Simulation summary

formula & case & theory & remark & result \\
\hline
rutile germanium dioxide & pair made of N incorporated on the O sublattice and N incorporated on the O sublattice, charge +1, spin 1/2, about C1 symmetry, nucleus: Ge with 4 O at 1.78 to 1.91 Å and 2 N at 1.92 Å, 1.92 Å from the atom with the most spin & r²SCAN on HSE06 geometries & this charge is never the stable one & ⁷³Ge quadrupolar coupling constant -28.4 MHz; net spin within the atom's Voronoi cell 0.001 electrons \\
w-aluminum nitride & pair made of Ga incorporated on the Al sublattice and Ge incorporated on the Al sublattice, charge 0, spin 1/2, about Cs symmetry, nucleus: Ge with 4 N at 1.96 to 1.99 Å, part of the defect and with the most spin & HSE06 hybrid DFT & this charge is never the stable one & ⁷³Ge quadrupolar coupling constant 17.5 MHz; quadrupolar asymmetry parameter η$_{Q}$ 0.55; net spin within the atom's Voronoi cell 0.276 electrons; s-orbital spin population in the atom's PAW sphere 0.144 electrons; integrated p spin density inside the atomic PAW sphere 0.039 electrons; d-orbital spin population in the atom's PAW sphere 0.013 electrons \\